Computed values

SOGGA11 run on Sc3N2S in Immm finished: ΔEf = -1.73 eV atom⁻¹
MS-B86bl run on CsHgInI6 in P312 (remark: doubtful) finished: hole conductivity effective mass (directional harmonic mean) = 4.699 m_e
rVV10 run on HfSnPtS6 in P3m1 finished: ΔEf = -0.88 eV atom⁻¹
MS-B86bl run on NaInTiF6 in P312 (remark: doubtful) finished: conduction-band effective mass = 6.76 m_e
r2SCAN run on AlBN2 in Pmn2_1, biaxially strained by +2% in the (100) plane finished: a-axis length = 2.805 Å, unit-cell parameter b = 5.117 Å, c-axis length = 4.608 Å, mass density = 3.304 g cm⁻³, mean nearest-neighbor separation = 1.662 Å, minimum first-shell distance around N = 1.568 Å
PBEsol run on SrMgCdN2 in I4mm finished: ΔEf = -0.23 eV atom⁻¹
PBEsol run on SrYSi4 in I-4m2 finished: ΔEf = -0.52 eV atom⁻¹
SevenNet-0 (machine-learned potential) run on CsRb2PF6 in R3 finished: elastic stiffness coefficient c44 = 7.68 GPa, Poisson's ratio (Hill) = 0.400, longitudinal wave speed cL in a polycrystal = 2.691 km s⁻¹, transverse acoustic velocity vT in polycrystalline form = 1.097 km s⁻¹, ΘD (elastic) = 133.1 K